| crystal | space group | case | method | result |
|---|---|---|---|---|
| Sc2RuIr | P4/mmm | - | r2SCAN meta-GGA | electronic DOS in a window of about ±0.2 eV centered on the Fermi energy 0.384 states/eV per atom; Fermi velocity averaged over the Fermi surface 6.921 10⁵ m/s; isotropic shear modulus μ (Hill approximation) 75.75 GPa; modulus of elasticity (Hill average) 197.4 GPa; C11 284.1 GPa; C12 109.4 GPa |
| Al2 Mo1 Nb1 | P4/mmm, no. 123 | using the TiNbAl2 cell parameters | r2SCAN meta-GGA | ρλ product along [001] 9.937 10⁻¹⁶ Ω m² |
| Ga1 O1 | Imm2, no. 44 | -0.5% [010] uniaxial strain | GFN1-xTB (tight binding) | volume 16.6 Å³/atom |
| La1 Rh2 Ti2 | Fmmm, no. 69 | - | HSE06 hybrid DFT | electronic DOS in a window of about ±0.4 eV centered on the Fermi energy 0.729 states/eV per atom |